Computed values

With PBEsol, we obtain for an Au1 Ca1 N1 Sr1(110) slab [Cmcm, No. 63] (d<sub>slab</sub> = 10.8 Å) an E<sub>vac</sub> − E<sub>CBM</sub> of 2.39 eV.
Calculations on the (100) surface of SnGe5 [Cmc21] (12.3 Å film, hydrogen-capped) with HSE06 yield a calculated bandgap of 1.40 eV.